Simulation summary

K2SrCdBiSb in Pmc21, orthorhombic, 121Sb Mössbauer resonance by r2SCAN+rVV10 → Sb isomer shift relative to InSb 0.82 mm/s, nuclear quadrupole coupling constant of antimony 8.30 mm/s, main component V_zz of the EFG tensor at Sb -18.9 ×10²¹ V/m², η of the EFG at Sb 0.82